Simulation summary

compound, system, theory, remark, result
aqueous-phase Ge-O bond scission by HF in the SiGe oxide model cluster GeF3-OSiH3, "microsolvated by 3 extra waters, 1 mol/L etchant, associative route", ωB97M-V/C-PCM//B3LYP-D4, this method missed its lab check, "free-energy difference at 25 °C (first intermediate, an adduct, minus separated reactants) -13.9 kJ mol⁻¹; free energy of the second transition state (Ge–O bond formation and hydrogen transfer) with respect to the isolated reactants at 25 °C -10.3 kJ mol⁻¹"
Sn–O bond cleavage in Sn(OH)3-OSn(OH)3 (a cluster model of SnO2) by HF2⁻ in aqueous solution, "no further explicit solvent waters, etchant at 1 M, metal binds the new group first", LC-ωPBE-D3(BJ)/SMD//B3LYP-D4, "this method missed its lab check; includes the metal's uptake of water; the metal may hold too few waters; with so few waters the separated reactants lie too high, so the etchant seems too reactive; forms with a further bridge, which can be much lower, were left out", "free energy of intermediate 1 (bond not yet cleaved, new ligand other than water bound to the metal) at 25 °C with respect to the separated reactants -54.5 kJ mol⁻¹; G_rel(TS2) at 25 °C (Sn–F bond making, isolated reactants = 0) -18.2 kJ mol⁻¹; Gibbs free energy of the second intermediate (bond intact, new non-water ligand on the metal) relative to the separated reactants at 25 °C -85.2 kJ mol⁻¹; Gibbs free energy of TS3 (H transfer) relative to the separated reactants at 25 °C -36.0 kJ mol⁻¹"
the aqueous cleavage of the Si-O bond of Si(OSiH3)(OH)F-OSiH3 (a cluster model of SiO2) by HF with H3PO4, "3 further explicit waters, etchant at 1 mol/L, its parts already together, associative path", PBE0-D3(BJ)/SMD//B3LYP-D4, this method missed its lab check; a structure keeps a stray imaginary mode, "free-energy difference at 25 °C (first intermediate, an adduct, minus separated reactants) 28.9 kJ mol⁻¹"
rupture of the Si–O linkage of Si(OSiH3)2(OH)-OSiH3 (a molecular model of SiO2) on attack by HF together with H3PO4 in water, "1 M pre-complexed etchant, +3 explicit H2O, associative route", ωB97M-V/C-PCM//B3LYP-D4, this method missed its lab check, "free-energy difference at 25 °C (first intermediate, an adduct, minus separated reactants) 43.0 kJ mol⁻¹"